Formula  Symmetry  System  Theory  Result  experimental value
Ti6Ge5  Ibam  -  r2SCAN  density 6.19 g cm⁻³; E_compound − E_competing phases 15 meV per atom; cohesive energy 5.02 eV atom⁻¹; DOS at EF 0.85 per eV per atom  -
cubic HfO2  Fm-3m  -  r2SCAN  density 10.80 g cm⁻³; E_compound − E_competing phases 81 meV per atom; cohesive energy 7.74 eV atom⁻¹  density = 10.3 g/cm³ (fluorite, high-temperature phase); HfO2 (phase not stated): cohesive energy = 7.815 eV per atom (heats of formation)
calcium titanium oxide Ca4Ti3O10  Pbca  -  r2SCAN  density 3.88 g cm⁻³; E_compound − E_competing phases 7 meV per atom; cohesive energy 6.40 eV atom⁻¹  -
calcium manganese iron germanide CaMnFeGe2  P4/nmm  -  r2SCAN  density 5.47 g cm⁻³; E_compound − E_competing phases 35 meV per atom; cohesive energy 3.95 eV atom⁻¹; DOS at EF 0.36 per eV per atom  -
In3Al8AsP12  P1  -  r2SCAN  density 3.17 g cm⁻³; E_compound − E_competing phases 68 meV per atom; cohesive energy 3.84 eV atom⁻¹  -
manganese iron silicide Mn5Fe5Si6  Amm2  -  r2SCAN  density 6.24 g cm⁻³; E_compound − E_competing phases 10 meV per atom; cohesive energy 4.56 eV atom⁻¹; DOS at EF 0.55 per eV per atom  -
titanium telluride Ti5Te4  I4/m  non-spin-polarized  r2SCAN+rVV10  density 6.49 g cm⁻³; cohesive energy 4.63 eV atom⁻¹; DOS at EF 0.677 per eV per atom  -
silver iodide AgI  F-43m  -  r2SCAN+rVV10  density 5.63 g cm⁻³; E_compound − E_competing phases 22 meV per atom; cohesive energy 2.56 eV atom⁻¹  density = 5.69 g/cm³ (miersite, cubic, 298 K, X-ray cell volume); AgI (phase not stated): cohesive energy = 109 kcal/mol
Cd4TeSe3  I-42m  -  r2SCAN+rVV10  density 5.66 g cm⁻³; E_compound − E_competing phases 8 meV per atom; cohesive energy 2.66 eV atom⁻¹  -
NiIn3  P42/mnm  -  r2SCAN+rVV10  density 8.07 g cm⁻³; E_compound − E_competing phases 60 meV per atom; cohesive energy 3.31 eV atom⁻¹; DOS at EF 0.42 per eV per atom  -
strontium tin selenide Sr2SnSe4  Ama2  -  r2SCAN  density 4.68 g cm⁻³; E_compound − E_competing phases 4 meV per atom; cohesive energy 3.95 eV atom⁻¹  -
HfRhGa intermetallic  Pnma  -  r2SCAN  density 11.65 g cm⁻³; E_compound − E_competing phases 34 meV per atom; cohesive energy 5.72 eV atom⁻¹; DOS at EF 0.46 per eV per atom  -
CaCu6In6  Immm  -  r2SCAN  density 8.09 g cm⁻³; E_compound − E_competing phases 15 meV per atom; cohesive energy 3.22 eV atom⁻¹; DOS at EF 0.30 per eV per atom  -
SmBiO4  C2/c  -  r2SCAN  density 8.46 g cm⁻³; E_compound − E_competing phases 7 meV per atom  -
CuGeAsSe  Pca2_1  -  r2SCAN  density 5.54 g cm⁻³; E_compound − E_competing phases 7 meV per atom; cohesive energy 3.47 eV atom⁻¹  -
barium palladium sulfide BaPd2S4  P2_1/m  -  r2SCAN  density 5.05 g cm⁻³; E_compound − E_competing phases -24 meV per atom; cohesive energy 4.15 eV atom⁻¹  -
thulium copper sulfide TmCuS2  Pnma  -  r2SCAN  density 6.17 g cm⁻³; E_compound − E_competing phases -16 meV per atom  -
ZrGaAl2 intermetallic  I4/mmm  -  r2SCAN  density 5.12 g cm⁻³; E_compound − E_competing phases 18 meV per atom; cohesive energy 4.45 eV atom⁻¹; DOS at EF 0.29 per eV per atom  -
Hf2ZnAl3  P63/mmc  -  r2SCAN  density 8.29 g cm⁻³; E_compound − E_competing phases 20 meV per atom; cohesive energy 4.64 eV atom⁻¹; DOS at EF 0.45 per eV per atom  -
Sr4Ge3O10  I4/mmm  -  r2SCAN  density 6.03 g cm⁻³; E_compound − E_competing phases 78 meV per atom; cohesive energy 5.31 eV atom⁻¹  -
Ni2SbTe2  P63/mmc  -  r2SCAN+rVV10  density 7.88 g cm⁻³; E_compound − E_competing phases -29 meV per atom; cohesive energy 3.81 eV atom⁻¹; DOS at EF 0.43 per eV per atom  -
orthorhombic KMgCl3  -  -  r2SCAN+rVV10  density 2.39 g cm⁻³; E_compound − E_competing phases 10 meV per atom; cohesive energy 3.62 eV atom⁻¹  density = 2.34 g/cm³ (orthorhombic perovskite, single crystal, direct density measurement)
calcium lead germanide Ca2PbGe2  P4/mbm  -  r2SCAN  density 5.63 g cm⁻³; E_compound − E_competing phases 21 meV per atom; cohesive energy 3.55 eV atom⁻¹; DOS at EF 0.45 per eV per atom  -
tetragonal ZrAl3  -  -  r2SCAN  density 4.15 g cm⁻³; E_compound − E_competing phases -70 meV per atom; cohesive energy 4.64 eV atom⁻¹; DOS at EF 0.24 per eV per atom  density = 4.1 g/cm³ (tetragonal)